According to PBEsol on HSE06 geometries, a Pd-for-Al substitution (PdAl) in aluminum nitride (charge -1, spin 1, about Cs symmetry, nucleus: Al with 4 N at 1.84 to 1.90 Å, 3.17 Å from the atom with the most spin, mean of 2 alike) (remark: the isotropic part lacks core polarization) has an a_iso(²⁷Al) of -4.40 MHz and an axial part b of the aluminum-27 hyperfine interaction (A∥ = A_iso + 2b) of 0.34 MHz.
At the HSE level, a Tc-for-Al substitution (TcAl) in alpha-aluminum oxide (charge -1, spin 1/2, about C3 symmetry, nucleus: Al with 6 O at 1.81 to 1.99 Å, 3.52 Å from the atom with the most spin, mean of 3 alike) (remark: the isotropic part lacks core polarization) shows an a_iso(²⁷Al) of -1.61 MHz and an axial part b of the aluminum-27 hyperfine interaction (A∥ = A_iso + 2b) of 0.39 MHz.